Simulation summary

Calculations on Ag3 Au2 Pt2 (C2/m) with DFT (r2SCAN) yield a small-sphere absorption in water over the 400–700 nm range of 19 μm²/μm³ and a small-sphere absorption in water over the 700–1350 nm range of 5.1 μm²/μm³. Calculations on Ca1 In1 Mg1 Pt1 (Amm2) with DFT (r2SCAN) yield a small-sphere absorption in water over the 400–700 nm range of 20 μm²/μm³ and a small-sphere absorption in water over the 700–1350 nm range of 6.0 μm²/μm³. With DFT (r2SCAN), we obtain for Au8 Ca1 Cu4 (I4/mmm) a small-sphere absorption in water over the 400–700 nm range of 25 μm²/μm³ and a small-sphere absorption in water over the 700–1350 nm range of 2.6 μm²/μm³. Calculations on Cu3 Ga1 Sc2 (R-3m) with DFT (r2SCAN) yield a small-sphere absorption in water over the 400–700 nm range of 24 μm²/μm³ and a small-sphere absorption in water over the 700–1350 nm range of 5.5 μm²/μm³. With DFT (r2SCAN), we obtain for La3Cu8Ga3 (C2/m) a small-sphere absorption in water over the 400–700 nm range of 19 μm²/μm³ and a small-sphere absorption in water over the 700–1350 nm range of 5.0 μm²/μm³. Calculations on Au2 Mg1 Pd6 (P4_2/mnm) with DFT (r2SCAN) yield a small-sphere absorption in water over the 400–700 nm range of 20 μm²/μm³ and a small-sphere absorption in water over the 700–1350 nm range of 4.3 μm²/μm³. Calculations on Ca6 N2 Sn3 Sr1 (Cmmm) with DFT (r2SCAN) yield a small-sphere absorption in water over the 400–700 nm range of 13 μm²/μm³ and a small-sphere absorption in water over the 700–1350 nm range of 3.8 μm²/μm³. Calculations on Mg2 Pd9 Ta1 (P4/mmm) with DFT (r2SCAN) yield a small-sphere absorption in water over the 400–700 nm range of 13 μm²/μm³ and a small-sphere absorption in water over the 700–1350 nm range of 4.1 μm²/μm³.